Calculated properties

At the rVV10 level, TaTe$_4$I [#2] shows a calculated band gap of 0.32 eV.
According to DFT (r2SCAN), a (11$\bar{2}$0) slab of Pd$_2$NiGe$_4$ [#166] (9.6 Å film) has a work function of 4.72 eV.
According to hybrid DFT (HSE06), La$_6$Rh$_{10}$Pt$_2$Ga$_3$As$_9$ [#3] (far pair) has a density of states within about 0.4 eV of the Fermi level of 0.508 states/eV per atom.
At the r²SCAN+rVV10 level, VNi$_3$ [#59] shows an energy of formation of -0.22 eV/atom.
At the DFT (r2SCAN) level, a (10$\bar{1}$0) slab of In$_2$AlN$_3$ [#164] (5.4 Å film) shows a surface energy of 2.20 J/m2.
According to hybrid DFT (HSE06), a (100) slab of CaPtZnAl$_2$ [#107] (8.2 Å film) has a density of states within about 0.2 eV of the Fermi level of 0.491 states/eV per atom.
According to HISS, a (100) slab of LuCo$_2$Ge$_2$ [#139] (5.8 Å film) has a work function of 4.17 eV.
According to r²SCAN+rVV10, W substituting for Mo in Nb2MoRu [Fm-3m] (1 in 8) has a substitution energy of 0.35 eV.
At the DFT (LDA) level, Se on the P site (SeP) (site 2 of 2) in In$_5$P$_3$As$_2$ [#12] (1 in 9) shows a density of states within about 0.4 eV of the Fermi level of 0.442 states/eV per atom.
At the hybrid DFT (HSE06) level, a neutral Zn vacancy (site 1 of 2) in BaSr3Zn2 [C2/m] (36-atom cell) shows a density of states within about 0.4 eV of the Fermi level of 0.974 states/eV per atom.
According to hybrid DFT (HSE06), a (110) slab of HfZr$_2$CN$_2$ [#139] (9.1 Å film) has a calculated band gap of 0.00 eV.
According to DFT (r2SCAN), Ag substituting for Pt in MgPt2Ga [P4/mmm] (1 in 16) has a density of states within about 0.4 eV of the Fermi level of 0.278 states/eV per atom.
At the hybrid DFT (HSE06) level, a neutral S self-interstitial ($\mathrm{S_{i}}$) in Y$_6$As$_5$S [#12] (36-atom cell) shows a density of states within about 0.4 eV of the Fermi level of 0.108 states/eV per atom.
At the DFT (PBEsol) level, the (100) surface of Y2Zn2Al [P4/mbm] (6.9 Å film) shows a density of states within about 0.2 eV of the Fermi level of 0.959 states/eV per atom.
According to hybrid DFT (HSE06), neutral H in an interstitial position ($\mathrm{H_{i}}$) in BaCuSi [#129] (24-atom cell) has a density of states within about 0.4 eV of the Fermi level of 0.424 states/eV per atom.
According to DFT (LDA), Pu$_2$Ni$_2$In [#127] (remark: not the ground state) has a density of states within about 0.2 eV of the Fermi level of 3.414 states/eV per atom, a spin polarisation near the Fermi level of 82.61 % and a largest spin moment on one atom of 4.915 μB.
At the DFT (r2SCAN) level, a neutral H interstitial in Ca3Ga5 [P21/m] (32-atom cell) shows a largest shift of a host atom of 0.172 Å.
According to DFT (r2SCAN), a neutral Sn-on-Pt antisite (11-fold site) in Pt5AlSn [P4/mmm] (28-atom cell, from the pure elements) has a defect formation energy of 0.06 eV.
At the DFT (PBEsol) level, Fe$_6$PdPt [#123] shows a density of states within about 0.4 eV of the Fermi level of 1.190 states/eV per atom, a spin polarisation near the Fermi level of -38.21 %, a largest spin moment on one atom of 2.632 μB, an orbital moment of the most magnetic element of 0.071 μB and an energy of mixing from Fe3Pt and Fe3Pd in the Pm-3m structure of -1.037 meV/atom.
At the r²SCAN+SOC level, a neutral vacant Nb site (VNb) (site 1 of 2) in TaNb$_2$WP$_4$ [#25] (32-atom cell, from the pure elements) (remark: doubtful: it includes the strain energy of another functional's geometry) shows a defect formation energy of 3.99 eV.
According to DFT (PBEsol), V2SnO6 [Cm] has a volume of 11.1 Å³/atom.
At the SevenNet-l3i5 (machine-learned potential) level, Cu$_4$AlGa$_3$O$_8$ [#12] shows a bulk modulus of 157 GPa.
According to DFT (r2SCAN), Ge on the C site (GeC) (site 7 of 8) in W$_3$Si$_5$C$_8$ [#6] (1 in 16) has a density of states within about 0.4 eV of the Fermi level of 0.301 states/eV per atom.
At the r²SCAN+rVV10 level, Sc$_4$CSeS$_2$ [#139] shows an energy of formation of -1.79 eV/atom.
At the rVV10 level, a two-dimensional structure of Bi$_2$In$_2$Sb$_2$Te$_9$ [#12] (2 layers) shows an ionization energy of 5.26 eV.
At the DFT (r2SCAN) level, a slab model of the (001) surface of MoCoNi$_2$ (about 8 Å thick ({0001} on the underlying hexagonal axes), with Ag for the outermost Co) shows a density of states within about 0.2 eV of the Fermi level of 1.052 states/eV per atom.
At the PET-OMat-S (machine-learned potential) level, Hf$_5$ZrCo$_4$ [#123] shows a lowest optical phonon at the zone centre (negative if imaginary) of 37.98 cm⁻¹.
According to r²SCAN+D3(BJ), In$_3$GaTeSe$_3$ [#8] has a lattice constant a of 6.985 Å, a lattice constant b of 4.033 Å and a lattice constant c of 33.92 Å.
According to TASK, a neutral Ru-on-Al antisite defect (RuAl) in MgNbRuAl [#216] (32-atom cell) has a calculated gap between filled and empty levels of 0.000 eV.
At the hybrid DFT (HSE06) level, P on the O site (PO) (site 2 of 2) in Li$_2$MnTeO$_6$ [#146] (8.33% P) shows a calculated gap between filled and empty levels of 0.489 eV, a net spin moment of the cell of 7 μB and a largest spin moment on one atom of 3.146 μB.
At the TM level, Y$_6$RhTe$_2$ [#157] shows a density of states within about 0.4 eV of the Fermi level of 1.025 states/eV per atom.
At the DFT (PBEsol) level, a neutral Ir-on-Zn antisite defect (IrZn) (next to 4 Ir and 8 Zn) in IrAu$_2$Zn$_5$ [#12] (32-atom cell) shows a density of states within about 0.4 eV of the Fermi level of 0.280 states/eV per atom.